[DFT (PBEsol)] LaRu2Al2B [P4/mmm, #123]: density of electronic states g(E) within roughly 0.4 eV on either side of the Fermi level = 0.420 states/eV per atom
[DFT-LDA] antiperovskite Ti3AlC, neutral C vacancy (V_C), periodic cell with 35 atoms: density of electronic states g(E) within roughly 0.4 eV on either side of the Fermi level = 0.763 states/eV per atom
[DFT (PBEsol)] Hf4ZrN5 [I4/mmm, #139]: density of electronic states g(E) within roughly 0.4 eV on either side of the Fermi level = 0.299 states/eV per atom
[r2SCAN meta-GGA] W2FeB2 [Immm, #71]: density of electronic states g(E) within roughly 0.4 eV on either side of the Fermi level = 0.547 states/eV per atom